First-principles data

With r2SCAN, we obtain for an In atom (with a share of the trapped electrons; neighbours O at 2.07, 2.21, 2.29 and 2.32 Å; nearest metal Zn at 2.80 Å; 1.55 Å from the defect) at an O vacancy (charge 0; the missing O was bonded to 2 In and 2 Zn; nearest metals In at 1.6 Å, In at 1.9 Å, Zn at 2.4 Å, Zn at 3.1 Å and Ga at 3.6 Å) in reduced-density amorphous InGaZnO4 (ρ = 5.53 g cm⁻³) (remark: not checked against measurements; a learned potential made the glass; with the core hole its sign may differ) an initial-state ΔBE(In 1s) vs. the In mean in the defect-free film of 0.28 eV and an initial-state chemical shift of the In 1s XPS binding energy from the same atom's defect-free value of 0.27 eV.